Computed values

Formula	Symmetry	Functional	Remark	ΔEf [eV/atom]
Na2ScBiSe2S2	P2/m	PBEsol	-	-1.20
LaPdSn4	Cmcm, no. 63	r2SCAN	-	-0.53
strontium aluminum niobate	P4/mmm, no. 123	r2SCAN	-	-3.29
PbAt2	R-3m, no. 166	AM05	doubtful: it includes the strain energy of another functional's geometry	-0.72
BaBi2	C2/m, no. 12	BLYP	-	-0.61
ordered CdSnSe1.5Te0.5	P4mm, no. 99	LAK	doubtful: it includes the strain energy of another functional's geometry	-0.38
C2H6IAs	Pbca, no. 61	rVV10	-	-0.22
La3Ag2NiGa2Sn	Imm2, no. 44	LDA	doubtful: it includes the strain energy of another functional's geometry	-0.47
NbAu2	Fd-3m	r2SCAN	-	0.33
MgPd6In	P4/mmm, no. 123	vdW-DF2	-	-0.42
Mn3Sn	Pm-3m, no. 221	r2SCAN+rVV10	not the ground state	-0.02
Cr2InTaO6	R3, no. 146	HSE06	-	-2.07